formula & symmetry & case & theory & DOS within ~0.4 eV of E$_{F}$ [states/eV per atom] \\
\hline
tetragonal LaPt$_{2}$Si$_{2}$ & P4/nmm & substitutional Pd impurity at the Pt site (4-fold site), 25% Pd-doped & DFT (PBEsol) & 0.483 \\
monoclinic TaNbW$_{2}$S$_{5}$O$_{3}$ & Cm & - & DFT-LDA & 0.379 \\
tetragonal HfTiN$_{2}$ & P4/mmm & substitutional C impurity at the N site (next to 2 Hf and 4 Ti), 25% C-doped & DFT (PBE) & 0.350 \\
SnHfNb2S8 & P3m1 & - & r2SCAN+D3(BJ) & 0.326 \\